Within HSE, Cu<sub>2</sub>SrSe<sub>2</sub> in Fddd, no. 70 is found to have a theoretical band gap of 1.48 eV.